Computed values

A Zn atom (bonded to 4 O; 3.82 Å from the defect) at an O vacancy (charge +2; the missing O was bonded to 2 In, 1 Ga and 1 Zn; nearest metals Ga at 2.1 Å, In at 2.2 Å, In at 2.7 Å, Zn at 2.9 Å and Ga at 3.1 Å) in underdense amorphous InGaZnO4 of density 4.75 g/cm³ was studied in r²SCAN (remark: not checked against measurements; a learned potential made the glass; includes a lasting rearrangement of the glass; without the cell's charged background, about 0.2 eV higher per unit of positive charge; with the core hole its sign may differ), where its initial-state Zn 1s binding-energy shift (relative to its element's mean in the defect-free film) equals 0.27 eV and its initial-state Zn 1s binding-energy shift (relative to the same atom without the defect) equals 0.47 eV.